First-principles data

a single In adatom at a B step (with a triangular microfacet) of Cu(111)
functional: transition-state theory on r2SCAN+rVV10
remark: this method missed its lab check on barriers; the prefactor is assumed, and may be tenfold off
rate per path of descending the step by exchange (25 °C): 2.4e+08 s⁻¹
rate per path of descending the step by exchange (100 °C): 1.3e+09 s⁻¹
rate per path of descending the step by exchange (250 °C): 8.3e+09 s⁻¹
rate per path of descending the step by exchange (400 °C): 2.4e+10 s⁻¹

single Au adatom at a square-microfacet (A-type) step on the Mg(0001) surface
functional: transition-state theory on RPBE with r2SCAN+rVV10's prefactor
remark: the same calculation in r2SCAN+rVV10 missed its lab check on barriers; the adatom is metastable, as it's lower once it enters or rearranges the surface; the prefactor is assumed, and may be tenfold off; only a scale, as the barrier is under 3 kT
rate per path of descending the step by exchange (25 °C): 2e+11 s⁻¹
rate per path of descending the step by exchange (100 °C): 2.7e+11 s⁻¹
rate per path of descending the step by exchange (250 °C): 3.8e+11 s⁻¹
rate per path of descending the step by exchange (400 °C): 4.5e+11 s⁻¹